{"compound": "clean (110) surface of tungsten", "system": "(tert-butylimido)tris(dimethylamido)tantalum adsorbed on a full inhibitor layer of (dimethylamino)trimethylsilane (bound by SiMe3(NMe2) → SiC5H14N* + ½ H2; 2.0 per nm²), less one molecule per cell,, lateral cell area: 1.48 nm²", "method": "transition-state theory on optB88-vdW//r²SCAN+rVV10", "remark": "not checked against measurements; with estimated vibrations", "kB T² d ln k_des/dT for molecular desorption at 250 °C [eV]": 1.88, "decadic logarithm of the molecular desorption rate constant in s⁻¹ at 150 °C": 1.4, "decadic logarithm of the molecular desorption rate constant in s⁻¹ at 250 °C": 5.7, "decadic logarithm of the molecular desorption rate constant in s⁻¹ at 350 °C": 8.6}
{"compound": "BO on the (111) surface of iridium", "method": "rev-vdW-DF2", "remark": "this method missed its lab check", "ΔE_form with BH₃, H₂O and H₂ gases as the energy reference [eV]": -2.08}
{"compound": "amorphous Ta2O5 with 4.7 OH per nm²", "system": "reaction O-[C3H9Si]* + Ru(EtCp)2 → O-Ru(EtCp)* + [C3H9Si]EtCp (Ru(EtCp)2 = bis(ethylcyclopentadienyl)ruthenium) at a full inhibitor layer of (dimethylamino)trimethylsilane (bound by SiMe3(NMe2) + H* → SiC3H9* + C2H7N; 3.9 per nm²), 1.27 nm² cell, gas at 10 Pa", "method": "transition-state theory on HSE06-D3(BJ)//r²SCAN+rVV10", "remark": "not checked against measurements; crowded by its periodic images; from a constrained structure, not a true saddle; one patch of a glass that a learned potential made; the final products' energy is unknown; the slab has a lower form; with estimated vibrations", "log10 of the site-normalised net rate (s⁻¹) at 150 °C, parallel reactions not considered": -72.8, "log10 of the site-normalised net rate (s⁻¹) at 250 °C, parallel reactions not considered": -59.4, "log10 of the site-normalised net rate (s⁻¹) at 350 °C, parallel reactions not considered": -50.2}
{"compound": "reaction Ru(acac)3* → Ru(acac)2* + acac* on Ru(0001) precovered with 3.8 NH per nm²", "system": "1.59 nm² cell, acac: acetylacetonate", "method": "rev-vdW-DF2", "remark": "this method missed its lab check on clean surfaces' barriers; the barrier may be too high, as the path starts above the reactants' lowest state; DFT didn't follow the whole path", "energy barrier for the surface reaction from the adsorbed initial state [eV]": 0.53}
{"compound": "NMe3 adsorbed on Co(0001), with a full layer of H in fcc hollows", "system": "undissociated, 1.19 molecules/nm²", "method": "r²SCAN+rVV10", "remark": "at best metastable, as a reacted form is lower in r2SCAN+rVV10", "slab deformation energy [eV]": 0.04, "adsorbate preparation energy [eV]": 0.00, "adsorbate-slab interaction energy, excluding deformation energies [eV]": -0.62, "ΔEc,nl on adsorption (nonlocal dispersion term) [eV]": -0.37}
{"compound": "amorphous HfO2 with 6.7 OH per nm²", "system": "reaction O-H* + Hf(MeCp)2Me(OMe) → O-Hf(MeCp)2(OMe)* + CH4 (Hf(MeCp)2Me(OMe) = methoxo(methyl)bis(methylcyclopentadienyl)hafnium) at a full inhibitor layer of butylphosphonic acid (bound by BuPO3H2 + OH* → PC4H10O3* + H2O; 3.3 per nm²), 1.19 nm² cell, gas at 10 Pa", "method": "transition-state theory on ωB97M-V//r²SCAN+rVV10", "remark": "not checked against measurements; a spectator ligand has slipped on or left its metal; an unconfirmed saddle; one patch of a glass that a learned potential made; the separated products may be too high; with estimated vibrations", "log10 of the site-normalised net rate (s⁻¹) at 150 °C, parallel reactions not considered": -24.5, "log10 of the site-normalised net rate (s⁻¹) at 250 °C, parallel reactions not considered": -20.7, "log10 of the site-normalised net rate (s⁻¹) at 350 °C, parallel reactions not considered": -18.1}
{"compound": "amorphous In-Ga-Zn-O (In:Ga:Zn = 2:1:1)", "system": "O atom (bonded to 2 In and 1 Ga; to 3 In and 1 Ga without the defect; 2.81 Å from the defect) at interstitial H (charge -1; as a hydroxyl; nearest metals In at 2.6 Å, In at 2.6 Å, Ga at 2.6 Å, In at 3.0 Å and In at 3.1 Å)", "method": "HSE06 on r²SCAN geometries", "remark": "such values missed their lab check; a learned potential made the glass; it may ionize in a larger cell; metals trap two of the electrons, and in HSE06 such forms are almost never as stable as charge +1; includes a lasting rearrangement of the glass", "C_Q (e²qQ/h) of ¹⁷O [MHz]": -3.86}
{"compound": "AsGa", "system": "vanadium at the Ga position, chemical potentials referenced to the elemental phases", "method": "r²SCAN with HSE06 band edges", "remark": "not checked against measurements", "formation energy with the Fermi level at midgap [eV]": 0.76, "ground-state defect charge for EF − EV = Eg/2 [e]": 0.00}